Computed values

formula & symmetry & system & functional & remark & result & observed \\
\hline
spinel cadmium chromium sulfide & - & neutral antisite chromium on the cadmium sublattice, 28-atom cell, from the pure elements & AM05 & doubtful: it includes the strain energy of another functional's geometry & defect formation energy 1.04 eV & - \\
Al$_4$PBi$_2$Sb(11$\bar{2}$0) slab & P3m1 & 4.3 Å film & PBE & - & EA 3.59 eV & - \\
AuCoAs$_2$(10$\bar{1}$0) slab & P$\bar{3}$m1 & 6.7 Å film & PBE & - & surface energy 0.55 J m⁻² & - \\
ruthenium(III) bromide & P6$_3$/mcm & - & PBE+D3(BJ) & - & average DOS within approximately ±0.4 eV of the Fermi level 0.601 states/eV per atom & - \\
L11 CoPt(11$\bar{2}$0) slab & - & 8.0 Å film & LDA & doubtful: it includes the strain energy of another functional's geometry & surface energy 2.85 J m⁻² & - \\
Si$_5$C$_3$Ge$_2$ & Imm2 & substitutional gallium on the silicon site (site 3 of 3), 20% Ga & PBEsol & doubtful & average DOS within approximately ±0.4 eV of the Fermi level 0.082 states/eV per atom & - \\
lead monoxide & - & neutral vacancy on the oxygen sublattice in a sheet, 36-atom cell, O-rich & PBE & - & defect formation energy 3.50 eV & - \\
wurtzite SiGe & P6$_3$mc & substitutional antimony on the germanium site, 1 in 18 & PBE & - & energy of substitution 1.00 eV & - \\
carbon(10$\bar{1}$1) slab & R$\bar{3}$ & 7.1 Å film, hydrogen-capped & HSE06@PBE & - & theoretical lowest direct bandgap 5.106 eV & bulk C (diamond, Fd-3m): smallest direct gap 7.4 eV (single crystal, 300 K, type IIa, optical) \\
Ta$_4$InTe$_4$Se$_4$ & F$\bar{4}$3m & - & r2SCAN & - & average volume per atom 26.5 Å3/atom & - \\
W2SSeTe2 & No. 156 & V_W (q = 0) center (next to 3 S and 3 Se), 24-atom host supercell, chemical potentials taken from the elemental phases & MACE-MPA-0 (machine-learned potential) & doubtful: it includes the strain energy of another functional's geometry & defect formation energy 3.08 eV & - \\
Hf$_5$C$_2$N$_3$ & C2/m & substitutional phosphorus on the nitrogen site (site 2 of 2), 1 in 9 & LDA & - & average DOS within approximately ±0.4 eV of the Fermi level 0.241 states/eV per atom & - \\
magnesium phosphide & Pn$\bar{3}$m & substitutional selenium on the phosphorus site, 12.5% Se & PBEsol+D3(BJ) & - & theoretical gap between the highest occupied and lowest unoccupied levels 0.000 eV & - \\
cubic titanium dihydride(111) slab & - & 17.9 Å film & r2SCAN & - & workfunction 4.07 eV & - \\
W$_2$MoSi$_6$(001) slab & C2/m & 8.9 Å film & PBE & - & surface energy 2.71 J m⁻² & - \\
Ca2AgSi & - & (010) film, about 8 Å thick (on the ordered crystal's own axes) & LDA & - & workfunction 3.12 eV & - \\
PbSeO3 & P21/m & (001) surface, 19.2 Å film & HSE06@PBE & - & theoretical bandgap energy 4.18 eV & bulk PbSeO3 (P21/m): band gap 3.17 eV \\
half-Heusler LuNiSb(110) slab & - & 8.7 Å film & PBE & doubtful: it includes the strain energy of another functional's geometry & surface energy 1.30 J m⁻² & - \\
TiAl3-type TaPd$_3$(100) slab & - & 3.9 Å film & PBE & - & average DOS within approximately ±0.2 eV of the Fermi level 1.176 states/eV per atom & - \\
SiC & R3m & neutral C vacancy, under -1% of biaxial strain in the (111) plane, 54-atom cell & PBE & - & theoretical largest gap near E$_F$ 1.300 eV; theoretical gap between the highest occupied and lowest unoccupied levels 0.000 eV & undoped SiC (3C): band gap 2.3 eV (indirect; same value listed for 0 K and room temperature) \\
MgZnSn$_2$O$_6$ & R3 & substitutional copper on the zinc site, 1 in 4 & revPBE+D3(BJ) & - & net spin magnetization integrated over the cell 1 μ_B; highest spin magnetic moment among all atomic sites 0.654 μ_B & - \\
A15 Nb$_3$Ir & - & neutral vacancy on the iridium sublattice, 32-atom cell & r2SCAN & - & average DOS within approximately ±0.4 eV of the Fermi level 0.770 states/eV per atom & - \\
WSiC2 & P63mc & - & SevenNet-l3i5 (machine-learned potential) & without LO-TO splitting & highest Γ-point phonon frequency 922 cm⁻¹ & - \\
Sn$_4$S$_3$Se$_3$Te$_2$ & Pm & - & r2SCAN & doubtful: it includes the strain energy of another functional's geometry & ΔH$_f$ -0.34 eV/atom & - \\